{"formula": "PbGeO2", "sg": "Cm", "case": "at a pressure of 2 GPa", "xc": "HSE06@PBE", "calculated energy band gap [eV]": 2.15}
{"formula": "AlAsO4", "sg": "P3121", "case": "with the lattice vectors of AlPO4", "xc": "HSE06@PBE", "calculated energy band gap [eV]": 6.05}
{"formula": "zincblende GaP", "lab value": "band gap = 2.27 eV", "xc": "LDA", "calculated energy band gap [eV]": 1.43}
{"formula": "AuNi4In3", "sg": "P-6m2", "xc": "PBEsol", "calculated energy band gap [eV]": 0.00}
{"formula": "KLaHf2O6", "sg": "P4/mmm", "xc": "HSEsol", "calculated energy band gap [eV]": 4.89}
{"formula": "InSbS3", "case": "2D form", "xc": "revTPSS", "calculated energy band gap [eV]": 1.53}
{"formula": "C", "sg": "Fmmm", "lab value": "C (diamond): band gap = 5.5 eV (indirect, CVD diamond, EELS)", "xc": "HSEsol", "calculated energy band gap [eV]": 0.00}
{"formula": "In3GaO6", "sg": "R3", "case": "-0.75% biaxial strain in the (0001) plane", "xc": "HSE06@PBE", "calculated energy band gap [eV]": 3.04}
{"formula": "InGa4AlN6", "sg": "Cm", "case": "under uniaxial strain of +2% in the [100] direction", "xc": "HSE06@PBE", "calculated energy band gap [eV]": 2.81}
{"formula": "Zr3TiO8", "sg": "P-4m2", "xc": "PBEsol", "calculated energy band gap [eV]": 2.29}
{"formula": "marcasite FeTe2", "lab value": "band gap = 0.92 eV (marcasite, polycrystal, thermal gap, from data above 600 K)", "xc": "r2SCAN", "calculated energy band gap [eV]": 0.43}
{"formula": "corundum-type Ga2O3", "lab value": "band gap = 5.1 eV (α, corundum)", "xc": "HSE06@PBE", "calculated energy band gap [eV]": 4.41}